DFT results

r2SCAN predicts that Y2Re3Ru (P63/mmc) has a bulk modulus K of 202 GPa.

r2SCAN+rVV10 predicts that Ba₂Au₃Si (No. 44) has a bulk modulus K of 58 GPa.

r2SCAN predicts that orthorhombic CsCu₅S₃ has a bulk modulus K of 41 GPa.

r2SCAN gives LaPN₂ (No. 15) a bulk modulus K of 84 GPa.

r2SCAN predicts that Y2InGe2 (P4/mbm) has a bulk modulus K of 74 GPa.

r2SCAN predicts that CoZnGa (No. 129) has a bulk modulus K of 136 GPa.

r2SCAN+rVV10 predicts that ZnAl2S4 (Fd-3m) has a bulk modulus K of 97 GPa.

r2SCAN predicts that TlTeI₃ (No. 1) has a bulk modulus K of 9 GPa.

r2SCAN predicts that KNd₂NbO₆ (No. 12) has a bulk modulus K of 109 GPa.

r2SCAN gives Sc₂Si₂O₇ (scandium pyrosilicate) (No. 2) a bulk modulus K of 101 GPa.

r2SCAN gives Ca₃Pr₂Pb₄ (No. 14) a bulk modulus K of 44 GPa.

PBEsol predicts that TlLa₄Se₃ (No. 139) has a bulk modulus K of 67 GPa.

r2SCAN predicts that NiAuGe₂ (No. 164) has a bulk modulus K of 128 GPa.

r2SCAN gives Na₃Sn₅ (No. 139) a bulk modulus K of 38 GPa.

r2SCAN gives Zr3Si2 (P4/mbm) a bulk modulus K of 137 GPa.

r2SCAN predicts that Ta₃Mn₂ (No. 123) has a bulk modulus K of 241 GPa.

r2SCAN+U predicts that Sc7V9O24 (P1) has a bulk modulus K of 196 GPa.

r2SCAN gives NbV₂S (No. 63) a bulk modulus K of 214 GPa.

r2SCAN gives NaPO₃ (sodium metaphosphate) (No. 14) a bulk modulus K of 43 GPa.

r2SCAN gives Li₂PdO₃ (No. 12) a bulk modulus K of 117 GPa.

r2SCAN+rVV10 gives BaSi₇P₁₀ (No. 1) a bulk modulus K of 62 GPa.

r2SCAN+U gives SnV₃O₉ (No. 2) a bulk modulus K of 39 GPa.

r2SCAN predicts that Ni3Sn (P63/mmc) has a bulk modulus K of 187 GPa.

r2SCAN gives CaLa₃Si₈ (No. 115) a bulk modulus K of 77 GPa.

r2SCAN+rVV10 gives BiScTe₂ (No. 166) a bulk modulus K of 43 GPa.

r2SCAN+U predicts that Cu₃ScO₆ (No. 65) has a bulk modulus K of 191 GPa.

r2SCAN+rVV10 predicts that Rb₂Pd₃S₄ (No. 70) has a bulk modulus K of 31 GPa.

r2SCAN predicts that PtGaSn (No. 216) has a bulk modulus K of 118 GPa.

PBEsol predicts that Sc5Bi2 (Pnma) has a bulk modulus K of 61 GPa.

r2SCAN gives FeBe5 (F-43m) a bulk modulus K of 127 GPa.

r2SCAN+rVV10 gives CaZnTeS (R3m) a bulk modulus K of 45 GPa.

PBEsol gives Nd₆Zn₅ (No. 139) a bulk modulus K of 55 GPa.